Simulation summary

r²SCAN+rVV10 predicts that Cs2MnFeCl6 (Amm2) has a magnetic moment of 0.00 μB/atom.
vdW-DF-cx gives TlSbP<sub>2</sub>Se<sub>6</sub> (R3) a magnetic moment of 0.00 μB/atom.
r2SCAN predicts that CaAuF<sub>7</sub> (P-1) has a magnetic moment of 0.00 μB/atom.
r²SCAN+U gives Na<sub>2</sub>Fe(O<sub>2</sub>)(PO<sub>4</sub>) (P-1) a magnetic moment of 0.00 μB/atom.
r2SCAN predicts that ZnMn<sub>2</sub>O<sub>3</sub> (I-4m2) has a magnetic moment of 0.00 μB/atom.
r2SCAN gives Zr<sub>2</sub>CS MAX phase a magnetic moment of 0.00 μB/atom.
r²SCAN+U predicts that Na4Co3Ti2O10 (P-1) has a magnetic moment of 0.05 μB/atom.
r²SCAN+rVV10 gives MgSiH<sub>2</sub>F<sub>8</sub> (P-1) a magnetic moment of 0.00 μB/atom.
r2SCAN predicts that LiRuB (Fddd) has a magnetic moment of 0.00 μB/atom.
r2SCAN predicts that BaMoN<sub>2</sub> (P4/nmm) has a magnetic moment of 0.33 μB/atom.
r2SCAN predicts that antiperovskite Ni3CdC (Pm-3m) has a magnetic moment of 0.00 μB/atom.
r²SCAN+U+rVV10 predicts that Co<sub>5</sub>O<sub>6</sub> (C2/m) (remark: the magnetic order is undecided) has a magnetic moment of 0.64 μB/atom.
r2SCAN gives C15 SrIr<sub>2</sub> a magnetic moment of 0.16 μB/atom.
HSE06 predicts that Li<sub>2</sub>CuN (P-3m1) has a magnetic moment of 0.00 μB/atom.
r2SCAN gives Ba<sub>4</sub>N<sub>2</sub>Se (Cmcm) a magnetic moment of 0.00 μB/atom.
r2SCAN gives BaZr<sub>2</sub>SnS<sub>6</sub> (Pmn2<sub>1</sub>) a magnetic moment of 0.00 μB/atom.
r2SCAN predicts that La<sub>3</sub>Te<sub>2</sub>I<sub>5</sub> (P2<sub>1</sub>/m) has a magnetic moment of 0.00 μB/atom.
r2SCAN predicts that Li<sub>3</sub>OsO<sub>4</sub> (P2<sub>1</sub>/c) has a magnetic moment of 0.00 μB/atom.
r²SCAN+U predicts that Cr<sub>3</sub>O<sub>4</sub>(OH)<sub>2</sub> (Cm) has a magnetic moment of 0.73 μB/atom.
r2SCAN gives YCo2 (P6/mmm) a magnetic moment of 0.00 μB/atom. Measurements on YCo2 (amorphous) find a saturation moment per atom of 1.07 μB (approximate, moment per Co atom).
PBE predicts that TaNiP (Pnma) has a magnetic moment of 0.00 μB/atom.
r²SCAN+rVV10 gives Y<sub>3</sub>Th<sub>2</sub>P<sub>4</sub> (P-3m1) (remark: the magnetic order is undecided) a magnetic moment of 0.16 μB/atom.
r2SCAN gives SnNb<sub>3</sub>S<sub>6</sub> (P6<sub>3</sub>/mcm) a magnetic moment of 0.00 μB/atom.
r2SCAN gives KAsO<sub>2</sub> (Ibam) a magnetic moment of 0.00 μB/atom.